indium sulfide In3S4 (I41/amd), Ga_In (6-fold site), 1 of 12 replaced by GGA-PBEsol -> substitution energy 0.02 eV